DFT results

CdPO3, two-dimensional structure; GGA-PBEsol; mean in-plane Young's modulus of the sheet 68.30 N/m
cubic palladium diselenide (PdSe2) [Pa-3], (001) surface, 12.5 Å thick film; r²SCAN (remark: doubtful: it includes the strain energy of another functional's geometry); surface energy 0.30 J/m²
rhombohedral NiCoTa2Si2 [R3m], neutral nickel-on-silicon antisite defect (next to 3 Co and 1 Ni), 24-atom simulation cell; GGA-PBEsol; density of states within about 0.4 eV of the Fermi level 0.158 states/eV per atom
orthorhombic Al2GaIn5P6Sb2 [Fmm2]; r²SCAN; volume 25.6 Å³ per atom